DFT results

Within LAK + Boltzmann transport with a constant mean free path, Ba5Ga5Sn (P-6m2) (r2SCAN structure) (remark: the same calculation in r2SCAN missed its lab check; may not be converged) is found to have an apparent carrier concentration from the magnitude of the mean Hall coefficient at 295 K of 0.704 ×10²² cm⁻³ and a 295 K Hall mobility per nm of MFP of 2.32 cm² V⁻¹ s⁻¹.
an O vacancy near the interface of amorphous Al2O3 on amorphous In3GaZn2O8 (6.6 Å into the amorphous In3GaZn2O8 from interface 2, total charge +2, reaction: H in the O vacancy + H on a nearby anion → the vacancy + H2) was studied in HISS + transition-state theory with a kT/h prefactor (remark: one path at one site in one model; not checked against measurements), where its log10(kf/s⁻¹) with zero-point energy correction at 125 °C equals -4.5 and its log10(kf/s⁻¹) with zero-point energy correction at 400 °C equals 2.8.
A Zn atom (bonded to 4 O; 3.95 Å from the defect) at an O vacancy holding one H (charge +1; as H on metal; the missing O was bonded to 1 In, 1 Ga and 2 Zn; nearest metals Zn at 2.0 Å, Zn at 2.0 Å, In at 2.5 Å, Ga at 2.9 Å and Ga at 3.2 Å) in amorphous In-Ga-Zn oxide (In:Ga:Zn = 3:1:2) was studied in HSE06 on r²SCAN geometries (remark: such values missed their lab check; a learned potential made the glass), where its zinc-67 quadrupolar coupling C_Q equals 27.4 MHz.
The reaction SiH2Cl* + H* → SiH2* + HCl(g) (elimination from an adsorbed fragment; the group's Cl leaves with the other site's H, and its Si atom bonds to that site) at two neighbouring atoms of a step's edge (C-SiH2Cl and C-H) on otherwise H-terminated 4H-SiC(0001) with bilayer steps (surface supercell of 2.62 nm²) was studied in r²SCAN+rVV10 (remark: the reference surface relaxed to a lower form), where its d(Si-C) of the new bond, product equals 1.98 Å.
the surface reaction Al(CH3)2Cl2_ads → Al(CH3)2Cl_ads + Cl_ads on Al3Sc(111), Al/Sc termination was studied in rev-vdW-DF2 (remark: this method puts whole depositions too far uphill), where its ΔE_rxn (species adsorbed separately) equals -0.38 eV.
the gas-phase reaction ZnHI → ZnH + I was studied in a collision-limit estimate on ωB97M(2)//PBE0-D3(BJ) (remark: not checked against measurements), where its upper limit of log10 k∞ (k∞ in s⁻¹) at 200 °C equals -21.2, its upper limit of log10 k∞ (k∞ in s⁻¹) at 300 °C equals -14.7 and its upper limit of log10 k∞ (k∞ in s⁻¹) at 400 °C equals -10.2.
Within r²SCAN, a Si dangling bond (backed by two Si and one O) with P in place of the Si near the interface of Al2O3 on Si(001) (depth 0.6 Å in the Si, lower (001) face against Al2O3, interface 2) (remark: one site in one model; the same calculation in HSE06 missed its lab check) is found to have a defect level (-1/-2) above EV of silicon of 0.64 eV.
the reaction Rh(CH2CCH2)(CO)2* → Rh(CO)2* + CH2CCH2* on Si-terminated MnP-type RhSi(011) (axes b < a < c) was studied in r²SCAN+rVV10//rev-vdW-DF2 (remark: the same calculation in rev-vdW-DF2 missed its lab check), where its barrier height from the adsorbed reactant to the transition state equals 1.04 eV.
the second transition state in the aqueous oxidation of the Si-H bond of Si(OH)2F-H by H2O2 (3 further explicit waters, etchant at 1 mol/L, multistep oxidation; at this point: H-O forms, Si-H breaks, O-O breaks and 2 H transfers) was studied in ωB97M-V/SMD//B3LYP-D4, where its Si-H WBO (bond to leaving group) equals 0.61, its IAO charge on the central Si atom equals 1.74 e and its IAO atomic charge on the departing H atom equals -0.17 e.
Within GGA-PBEsol, the band of the O-H stretch of weakly hydrogen-bonded OH bonded to Si (2 modes per cell) at the reacting site after the step O-H* + Si(nPr)Cl3 → O-SiCl3* + C3H8 on α-cristobalite SiO2(101) surface with 4.9 single silanol groups per nm² (simulation cell of 1.6 nm²) (remark: not checked against measurements; the product may have lower forms; rough, from few k-points) is found to have an infrared intensity per cell, sum of the two in-plane polarizations of 960 km/mol.
Within transition-state theory on optB88-vdW//r²SCAN+rVV10, the reaction SiMe3(NMe2) → SiC5H15N(H)* (in which the surface's O-H bond parts, with what it took from the surface in brackets; SiMe3(NMe2) = (dimethylamino)trimethylsilane) on GaN(0001) surface terminated by OH on three quarters of the top Ga and by H2O on the remaining quarter (1.05 nm² supercell, gas pressure 10 Pa) (remark: r2SCAN+rVV10 missed its lab check on sticking probabilities; no saddle was found; the polar slab has an unscreened field; the slab has a lower form) is found to have a log10 of the forward rate per site in s⁻¹ at 250 °C, ignoring the reverse reaction of 4.3.
CF3CO* → CF3* + CO* on Rh(111) with 4.0 CO/nm² preadsorbed (A = 1.01 nm²) was studied in rev-vdW-DF2 (remark: this method missed its lab check on clean surfaces' barriers), where its barrier height from the adsorbed reactant to the transition state equals 1.40 eV, its reverse barrier referenced to the products adsorbed separately equals 2.12 eV and its change in transition-state energy from the clean surface, with both energies relative to the gas equals 0.09 eV.
Within r²SCAN+rVV10, an orthorhombic (Pca2_1) ZrO2(001) ferroelectric capacitor with Mo-terminated MoN(0001) electrodes at zero bias (monodomain ferroelectric 8 cation layers thick, NiAs-phase MoN strained to be commensurate with it, sharp interfaces, zero of polarization at cubic fluorite) (remark: this method missed its lab check; the electrode is strained by up to 7.6%; includes any change in the interface's bonding) is found to have a ΔΦB for electrons (P away from electrode − P toward electrode) of -0.71 eV, a switching-induced shift of the electron injection barrier, extrapolated to a thick film (P away from minus toward the electrode) of -0.58 eV and an effective screening length λ of -0.048 Å.
Within r²SCAN, a Ga atom (neighbours O at 1.81, 1.84, 1.85 and 1.88 Å; nearest metal Ga at 3.04 Å; 4.34 Å from the defect) at an O vacancy (charge +1; the missing O was bonded to 2 Ga and 1 Zn; nearest metals Ga at 1.7 Å, Ga at 1.8 Å, Zn at 3.3 Å, Ga at 3.9 Å and In at 3.9 Å) in low-density amorphous InGaZnO4 (5.24 g/cm³) (remark: a learned potential made the glass; this form is never the stable one in HSE06) is found to have a spin-up minus spin-down s-electron count in the atomic PAW sphere of 0.005 electrons, a p contribution to the atom's net spin in its projector augmented-wave (PAW) sphere of 0.004 electrons and a spin-up minus spin-down d occupation in the atom's PAW sphere of 0.001 electrons.
interstitial O in amorphous In-Ga oxide (In:Ga = 1:1) (at a site where it rests at charge 0 as a peroxide ion, with O bonded to Ga at 1.89 Å, In at 2.21 Å, and O bonded to In at 2.15 Å, Ga at 2.27 Å, In at 2.37 Å, Fermi level at the conduction band minimum, against ½O2) was studied in HSE (remark: a learned potential made the glass; not checked against measurements, and a related check on crystals missed; one site in one model), where its formation energy of the defect in the 0 charge state equals 1.40 eV and its formation energy of the defect in the -2 charge state equals -0.48 eV.
Within PW6B95-D3(BJ)//ωB97X-D3(BJ), the gas-phase reaction SiF4 + HI → SiF3I + HF (remark: the same calculation in ωB97M-V missed its lab check on activation energies) is found to have an enthalpy barrier at 298 K with respect to the free reactants on the singlet potential energy surface of 171.8 kJ mol⁻¹.
C_{Hf} in polar orthorhombic hafnia (Pca2_1) was studied in G0W0 from r²SCAN + r²SCAN relaxation energies (remark: the host's gap may be too narrow; the carriers probably lie mostly on the host's atoms; not converged with the cell's size; not checked against measurements), where its (0/2−) thermodynamic transition level above the valence band edge equals 4.31 eV.
Within r²SCAN+rVV10, a free-standing (010) film of 4 cation layers cut from polar orthorhombic (Pca21) Hf0.5Zr0.5O2 (polar axis c, Hf and Zr in alternate planes, with 2 × (O replaced by 2 F) on each face per 27 Å² cell) (remark: not checked against measurements; it may have no barrier to the lower form; only metastable) is found to have a cation Bader charge averaged over cation layer 1 (layer 1 at the face with the higher vacuum level) of 2.72 e, a cation Bader charge averaged over cation layer 2 (layer 1 at the face with the higher vacuum level) of 2.67 e, a cation Bader charge averaged over cation layer 3 (layer 1 at the face with the higher vacuum level) of 2.68 e and a cation Bader charge averaged over cation layer 4 (layer 1 at the face with the higher vacuum level) of 2.76 e.
Mg on Si's site next to a vacancy of N in beta-Si3N4 (P63/m) (charge 0, spin 1/2, on the N site with 3 Si at a mean 1.73 Å, about Cs symmetry, nucleus: N with 3 Si at 1.69 to 1.77 Å, 4.64 Å from the atom with the most spin) was studied in HSE (remark: this charge is never the stable one), where its l = 1 component of the spin population in the atom's PAW sphere equals 0.032 electrons.
Within HSE06 on r²SCAN geometries, an O atom (bonded to 3 Ga; 2.99 Å from the defect) at an O vacancy holding one H (charge +1; as H on metal; the missing O was bonded to 3 Ga; nearest metals Ga at 1.8 Å, Ga at 2.0 Å, Ga at 2.0 Å, Zn at 3.2 Å and Ga at 3.4 Å) in amorphous Ga-Zn oxide (Ga:Zn = 5:1) (remark: such values missed their lab check; a learned potential made the glass; includes a lasting rearrangement of the glass) is found to have a C_Q (e²qQ/h) of ¹⁷O of 2.83 MHz.
Within r²SCAN+rVV10, a bilayer of α-In2Se3-type Ga2S3 (fourfold side up) on α-In2Se3-type Ga2S3 (fourfold side down) with its upper layer shifted 5/12 of the cell's long diagonal from AbBcA AbCcA stacking (sites lettered from the bottom, anions in capitals, AbBcA BcAaB is at 1/3) (remark: not checked against measurements) is found to have an energy relative to AbBcA BcAaB stacking of 8.44 meV per unit cell and an interlayer spacing d (between the facing atomic planes) of 3.193 Å.
a 6-atom Au cluster on Cu(100) (lowest flat-lying form) was studied in r²SCAN+rVV10, where its shortest Au-Au bond length in the cluster equals 2.79 Å, its minimum distance to surface Cu atoms equals 2.50 Å, its cluster charge by Bader (QTAIM) partitioning equals -1.73 e, its net spin magnetisation of the cluster by Hirshfeld partitioning equals 0.0 Bohr magnetons and its binding energy of the cluster to the surface, relative to the free cluster in the same frozen geometry (positive if bound) equals 13.99 eV.
Within ωB97M-V/SMD//B3LYP-D4, the aqueous cleavage of the Si-H bond of Si(SiH3)(OH)2-H (a cluster model of silicon) by HF2⁻ (3 further explicit waters, etchant at 1 mol/L, associative path) (remark: this method missed its lab check) is found to have a Gibbs energy change ΔG for forming the prereaction complex from the separated reactants at 25 °C of 8.6 kJ mol⁻¹, a free energy of the Si–F bond-forming transition state TS1 relative to the isolated reactants at 25 °C of 49.1 kJ mol⁻¹, a Gibbs energy of the addition intermediate at 25 °C measured from the isolated reactants of 23.5 kJ mol⁻¹, a Gibbs free energy of TS2 (Si–H bond cleavage with H transfer) relative to the separated reactants at 25 °C of 46.9 kJ mol⁻¹ and a ΔG of the product complex vs. separated reactants (25 °C) of -86.8 kJ mol⁻¹.
Within rev-vdW-DF2, MnP-type ruthenium monophosphide (remark: not checked against measurements; has imaginary modes) is found to have a ΔGf(200 °C) in the harmonic approximation, relative to solid Ru and black P of -0.561 eV per atom, a ΔGf(300 °C) in the harmonic approximation, relative to solid Ru and black P of -0.563 eV per atom and a ΔGf(400 °C) in the harmonic approximation, relative to solid Ru and black P of -0.565 eV per atom.
Within scalar-relativistic r²SCAN, a single gas-phase pair of neutral He and Nb atoms (energetically lowest electronic state obtained) is found to have a highest occupied one-electron energy level at an internuclear separation of 0.7 Å of -3.02 eV, a highest occupied one-electron energy level at an internuclear separation of 0.8 Å of -3.01 eV, a highest occupied one-electron energy level at an internuclear separation of 0.9 Å of -3.05 eV, a highest occupied one-electron energy level at an internuclear separation of 1 Å of -3.11 eV, a highest occupied one-electron energy level at an internuclear separation of 1.1 Å of -3.17 eV and a highest occupied one-electron energy level at an internuclear separation of 1.2 Å of -3.22 eV.
the aqueous conversion of [InCl3(H2O)3] (distorted octahedral, singlet) to [InCl3(H2O)] (tetrahedral, singlet) (stoichiometry completed with H₂O(l)) was studied in LC-ωPBE-D3(BJ)/SMD//B3LYP-D4 with no outer waters (remark: not checked against measurements), where its ΔG⦵ at 25 °C equals 4.3 kJ mol⁻¹.
the fourth intermediate in the aqueous cleavage of the Si-O bond of SiF3-OAs(OH)2 (a cluster model of arsenic-doped oxide) by HF (3 further explicit waters, etchant at 1 mol/L, associative path; at this point: adduct) was studied in B3LYP-D4/C-PCM (remark: a structure keeps a stray imaginary mode), where its length of the Si–O bond to the leaving group equals 1.921 Å.
oxygen interstitial (O_i) in amorphous In-Zn oxide with In:Zn = 1:3 (at a site where it rests at charge 0 as a peroxide ion, with O bonded to Zn at 1.95 Å, In at 2.21 Å, and O bonded to Zn at 1.95 Å, Zn at 2.06 Å, Fermi level at the conduction band minimum, against ½O2) was studied in HSE06 (relaxed in HSE06) (remark: a learned potential made the glass; not checked against measurements, and a related check on crystals missed; one site in one model; includes a lasting rearrangement of the glass), where its formation energy of the defect in the -1 charge state equals 0.94 eV and its formation energy of the defect in the -2 charge state equals -0.12 eV.
Within GGA-PBEsol, W_{Ti} in titanium mononitride (remark: not checked against measurements) is found to have an elastic dipole P, with Pij = P δij (positive for expansion of the host) of 2.2 eV.
Within r²SCAN, V_O near the interface of SiO2 and Si3N4, with SiO2 on top (2-coordinated site (all Si) in a-SiO2, 0.2 Å away from interface 2, EF at the top of the a-Si3N4 valence band, μ set by molecular O2) (remark: one site in one model; not checked against measurements) is found to have a formation energy, charge state 0 of 4.65 eV.
Within LAK on r²SCAN geometries, an O atom (bonded to 2 In and 2 Zn; 2.99 Å from the defect) at an O vacancy (charge +2; the missing O was bonded to 2 In and 2 Zn; nearest metals Zn at 2.3 Å, In at 2.6 Å, Zn at 2.8 Å, In at 2.8 Å and Ga at 3.1 Å) in amorphous In-Ga-Zn-O (In:Ga:Zn = 5:1:3) (remark: such values missed their lab check; a learned potential made the glass; includes a lasting rearrangement of the glass; the sign means little, as η is near 1) is found to have a C_Q (e²qQ/h) of ¹⁷O of 1.90 MHz.
Within optB88-vdW//rev-vdW-DF2, an adsorbed layer of CH on Al-terminated Al3Ta(110) (A = 1.4 nm²) (remark: not checked against measurements) is found to have an integral formation energy per adsorbate at 0.7 nm⁻², CH4(g)/H2(g) references of 1.36 eV, an integral formation energy per adsorbate at 2.2 nm⁻², CH4(g)/H2(g) references of 1.31 eV, an integral formation energy per adsorbate at 4.3 nm⁻², CH4(g)/H2(g) references of 1.43 eV and an integral formation energy per adsorbate at 6.5 nm⁻², CH4(g)/H2(g) references of 1.52 eV.